Computed values

Task: estimate the r²SCAN+rVV10 result for the reaction Cl* + H* → HCl(g) (recombinative desorption) at neighbouring atoms of two dimers in one row (Si-Cl and Si-H) on otherwise clean pseudomorphic Si$_{0.25}$Ge$_{0.75}$(001)-2×1 on Si (−3.0% in-plane strain) (2.36 nm² surface cell) (remark: one random arrangement of the alloy; the saddle may be that of another motion).
Answer: ZPE correction to the barrier -0.05 eV

Task: estimate the harmonic transition-state theory on RPBE//rev-vdW-DF2 result for dissociation of adsorbed AlF$_3$ into AlF$_2$* and F* on Al-terminated Al$_3$Ti(110).
Answer: log₁₀ of the forward rate constant k$_f$ (s⁻¹) at 200 °C 6.6, log₁₀ of the forward rate constant k$_f$ (s⁻¹) at 300 °C 7.8, log₁₀ of the forward rate constant k$_f$ (s⁻¹) at 400 °C 8.6, log10(k$_{rev}$/s⁻¹) at 300 °C, per site at unit coverages 11.5 and log10 of the reaction probability per incident gas molecule at 300 °C 0.0

Task: estimate the r²SCAN+rVV10 result for a freestanding (10$\bar{1}$0)-oriented film of wurtzite AlN (P63mc, 6 cation layers thick) (pristine surfaces, 2D lattice optimized, areas of the initial as-cut cell) (remark: not checked against measurements).
Answer: cation-plane spacing d(1–2), numbered from the outermost plane, mean of top and bottom 2.602 angstrom, cation-plane spacing d(2–3), numbered from the outermost plane, mean of top and bottom 2.665 angstrom and cation-plane spacing d(3–4), numbered from the outermost plane, mean of top and bottom 2.673 angstrom

Task: estimate the scalar-relativistic r²SCAN result for a two-atom system of uncharged Sn and Xe in free space (lowest state identified, negative values mean the xenon end is negative).
Answer: μ at 2.4 Å separation 3.47 D, μ at 2.6 Å separation 2.98 D, μ at 2.8 Å separation 2.51 D, μ at 3 Å separation 2.06 D and μ at 3.25 Å separation 1.56 D

Task: estimate the r2SCAN result for an O atom (bonded to 2 Ga and 2 Zn; 2.25 Å from the defect) at interstitial H (charge -1; as a hydroxyl; nearest metals Ga at 2.6 Å, In at 2.7 Å, In at 2.7 Å, In at 2.9 Å and Zn at 3.0 Å) in low-density amorphous structure of InGaZnO$_4$ at 5.24 grams per cubic centimetre (remark: such values missed their lab check; a learned potential made the glass; metals trap two of the electrons, and in HSE06 such forms are almost never as stable as charge +1; includes a lasting rearrangement of the glass).
Answer: ¹⁷O quadrupole coupling C_Q (eQV_zz/h) 3.11 MHz and quadrupolar asymmetry parameter η$_Q$ 0.66

Q: What does ωB97M-V//r²SCAN+rVV10 give for the etch reaction LaCl3(s) + THF(g) → LaCl3(THF)(g) of LaCl$_3$ (bulk) (space group P63/m) (remark: only r2SCAN+rVV10 has a lab check's verdict)?
A: The overall reaction energy per atom removed is 2.40 eV.

Task: estimate the rev-vdW-DF2 result for solid Ru(C10H14)(C10H8) (C10H14 has SMILES CC1=CCC2C=CCC1C2, C10H8 has SMILES c1ccc2ccccc2c1) (molecular crystal, space group P21/c, 4 formula units per primitive cell).
Answer: crystal density 1.673 g/cc and unit cell dimension along the unique axis 10.343 angstrom

Task: estimate the LDA result for polar orthorhombic (Pca21) Hf0.5Zr0.5O2 with uncompensated vacancies on 3.12% of the O sites (stress-free, one quasi-random Hf16Zr16O62 cell, lowest unconstrained path found for polarization reversal in 32 formula units) (remark: not checked against measurements; a path that begins at a vacancy wasn't tried).
Answer: ferroelectric switching energy barrier 49.8 meV per formula unit

Task: estimate the LDA result for tetragonal (P42/nmc) HfO2 with Sc on 9.38% of the cation sites and P on 9.38% of the cation sites (stress-free, one quasi-random Hf26Sc3P3O64 cell) (remark: not checked against measurements; the tetragonal cell is distorted, and is tetragonal only on average).
Answer: shortest axis of the pseudocubic unit cell 4.965 angstrom, intermediate pseudo-cubic cell parameter 5.048 angstrom and long-axis lattice parameter of the pseudocubic cell 5.102 angstrom

Q: What does ωB97X-D3(BJ) give for gaseous CCl2BrI⁺ (doublet, cation of: bromodichloroiodomethane) (remark: the ion is at best metastable)?
A: The Cl–C–I angle is 113 deg.

Task: estimate the PBEsol + Landauer transport result for W substituting for Ti at the (011) twin boundary in C54 TiSi2 (0.88 solute atoms per nm², with a the shortest axis and c the longest) (remark: the same calculation in r2SCAN missed its lab check on pure metals' clean boundaries; the solute hardly binds there; the solute's site lies off the boundary plane; may not be converged).
Answer: increase in resistance-area product over the clean boundary 0.135 fΩ m², area-normalized resistance 0.918 fΩ m², electron reflection coefficient R (mean) 36.0 % and Landauer conductance per unit area 0.3916 ×10¹⁵ S/m²

Task: estimate the LAK ΔSCF on r²SCAN geometries result for an In atom (neighbours O at 2.01, 2.08, 2.27 and 2.28 Å; H at 1.87 Å; nearest metal Zn at 2.99 Å; 1.87 Å from the defect) at an O vacancy holding one H (charge +1; as H on metal; the missing O was bonded to 4 In; nearest metals In at 2.1 Å, In at 2.2 Å, In at 2.2 Å, In at 2.4 Å and Zn at 3.5 Å) in amorphous oxide of In and Zn in the atomic ratio 1:1 (remark: not checked against measurements; a learned potential made the glass; without the cell's charged background, about 0.2 eV higher per unit of positive charge).
Answer: In 3d core-level binding energy shift relative to the In average in the defect-free film 0.16 eV